According to r2SCAN+rVV10 on r2SCAN geometries, amorphous Zr₂Al₂O₇ with one added Al atom (charge +3, Fermi level at mid-gap, mean over cells' lowest sites) (remark: not checked against measurements; a learned potential made the glass) has an E_sol (ref. bulk Al) of -3.52 eV and a solution energy relative to a free Al atom of -7.25 eV.
At the r2SCAN meta-GGA level, an O atom (bonded to 2 In and 1 Ga; to 3 In and 1 Ga without the defect; 3.90 Å from the defect) at interstitial H (charge +1; as a hydroxyl; nearest metals Ga at 2.4 Å, Ga at 2.5 Å, In at 2.5 Å, In at 2.6 Å and Zn at 3.3 Å) in amorphous form of InGaZnO₄ (remark: such values missed their lab check; a learned potential made the glass) shows a NQCC C_Q for ¹⁷O of -3.04 MHz and an asymmetry η_Q of the quadrupole coupling tensor of 0.89.
According to r2SCAN on HSE06 geometries, a boron dopant on an aluminum site (BAl) in wurtzite AlN (charge +1, spin 1/2, about Cs symmetry, nucleus: B with 3 N at 1.53 Å, part of the defect, 2.7 Å from the atom with the most spin) has a C_Q(¹¹B) of 3.68 MHz and a ∫(ρ↑ − ρ↓) dV over the atom's Voronoi cell of -0.001 electrons.
According to ωB97X-D3(BJ), the gas-phase reaction Hf(CH3O)(MeCp)2(CH3) + cyclo[NHSiH2NHSiH2] → Hf(NHSiH2NHSiH2CH3)(CH3O)(MeCp)2 (second reactant: a molecular model of a silazane ring of two Si; surface modeled: silicon nitride) (remark: a structure keeps a stray imaginary mode) has an activation entropy ΔS‡ at 298 K and 1 bar for the singlet pathway from isolated reactants of -218.3 J/(mol K) and a ΔZPE‡ (singlet, relative to separated reactants) of 11.1 kJ/mol.